Computed values

Calculations on the 193Ir Mössbauer effect in orthorhombic Ir2 Ti3 Zn2 [Cmmm, orthorhombic] with r2SCAN meta-GGA yield a δ_IS (Ir, rel. to Ir metal) of 1.13 mm/s.
With r2SCAN meta-GGA, we obtain for tetragonal Ba1 F8 K2 Pu1 [I-4m2, tetragonal] a V/N of 17.5 Å^3/atom.
With r2SCAN+rVV10, we obtain for triclinic Bi2 Cl7 Li1 [P-1, triclinic] a formation energy relative to the convex hull of 46 meV/atom, a cohesive energy of 2.95 eV/atom, a crystallographic density D_x of 4.01 g cm⁻³ and a DFT+SOC formation energy of -1.276 eV/atom.
Calculations on orthorhombic Ag2 Ba1 Ga1 Mg1 [Imm2, orthorhombic] with r2SCAN meta-GGA yield a formation enthalpy of -0.25 eV/atom.
With r2SCAN meta-GGA, we obtain for orthorhombic Ca2 Mn1 Se3 [Pnma, orthorhombic] a manganese electric field gradient (V_zz) of -1.12 ×10²¹ V/m², a Mn quadrupolar asymmetry parameter η_Q of 0.19, a Mn NQCC (absolute value) of 8.94 MHz and a highest NQR transition frequency for Mn of 2.66 MHz.
With r2SCAN meta-GGA, we obtain for Ca2Sn [P63/mmc] an ω_p of 1.47 eV, a v_F,rms of 5.19 ×10⁵ m/s, an electrical resistivity times electron MFP of 123 ×10⁻¹⁶ Ω m², a smallest intraband plasma frequency of 1.43 eV, a largest principal plasma frequency of 1.52 eV and a best-axis ρλ of 120 ×10⁻¹⁶ Ω m².
With r2SCAN meta-GGA, we obtain for monoclinic Na2 Ni2 Np1 S4 [C2/m, monoclinic] a calculated smallest direct gap of 0.54 eV and a calculated band gap in the presence of spin-orbit coupling of 0.48 eV.
With r2SCAN+rVV10, we obtain for tetragonal C4H2P2OCl4 [P-421m, tetragonal] a first-neighbor distance r(C–H) of 1.08 Å, a first-neighbor distance r(C–O) of 1.36 Å, a first-neighbor distance r(C–P) of 1.80 Å and a first-neighbor distance r(P–Cl) of 2.07 Å.